The (110) surface of zinc blende BN (film thickness 12.8 Å) was studied in DFT-PBE, where its E<sub>vac</sub> − E<sub>VBM</sub> equals 6.7 eV. Within DFT-PBE, HfZrGeTiO<sub>8</sub> (space group I-4, No. 82) (remark: doubtful: it includes the strain energy of another functional's geometry) is found to have an energy of mixing ΔE<sub>mix</sub> (reference states: HfZr<sub>2</sub>TiO<sub>8</sub> and HfGe<sub>2</sub>TiO<sub>8</sub>, both in space group I-4) of 35.50 meV/atom. Within DFT-PBEsol, a neutral nitrogen vacancy (V<sub>N</sub>) (next to 6 Ti) in ZrTi<sub>3</sub>N<sub>4</sub> (space group Pm-3m, No. 221) (32-atom simulation cell) is found to have a mean density of states in a window of roughly ±0.4 eV centred on E<sub>F</sub> of 0.399 states/eV per atom. Within WC, a neutral arsenic vacancy (V<sub>As</sub>) (site 2 of 4) in In<sub>4</sub>AlPAs<sub>4</sub> (space group Cm, No. 8) (30-atom supercell, referenced to the pure elements) (remark: doubtful: it includes the strain energy of another functional's geometry) is found to have a formation energy of 2.6 eV. Within DFT-PBEsol, the (100) surface of CaGaN (space group P4/nmm) (5.3 Å film) (remark: doubtful) is found to have a mean density of states in a window of roughly ±0.2 eV centred on E<sub>F</sub> of 0.110 states/eV per atom. When AlN (P63mc) is measured, the formation enthalpy is -76.5 kcal/mol, or -1.66 eV/atom (298 K). Within DFT-PBE, layered hexagonal AlN is found to have an enthalpy of formation of -1.3 eV/atom. Within SevenNet-l3i5 (machine-learned potential), Ga5BiAl2O12 (space group R3) is found to have a G<sub>VRH</sub> of 70.33 GPa, a VRH Young's modulus of 185.0 GPa, a C11 of 306.8 GPa, a C12 of 149.7 GPa, a C13 of 93.17 GPa and a C33 of 242.0 GPa. A sheet of SbI3 was studied in DFT-PBE, where its electron affinity (EA) equals 4.0 eV. A sheet of In4Ga2Se5S (space group Cm) (2 layers) was studied in PBE+D3(BJ), where its energy of cleavage equals 0.3 J/m2. The (110) surface of fluorite-type PtGa2 (space group Fm-3m) (8.4 Å film) was studied in DFT-PBE, where its WF equals 4.4 eV. A (0001) film of CoNi2 (about 12 Å thick ({111} on the underlying cubic axes), with Cu for the outermost Ni) was studied in DFT (LDA), where its total magnetic moment per atom equals 0.7 μ_B/atom. Within PET-OMAD-S (machine-learned potential), Ag2CuIn (space group P3m1) is found to have a B<sub>0</sub> of 99 GPa.